Calculated properties

Compound, Space group, Case, Functional, Theoretical band-gap energy [eV]
ordered Sc0.5Al0.5N, P4/mmm, 3 GPa, HSE06, 1.8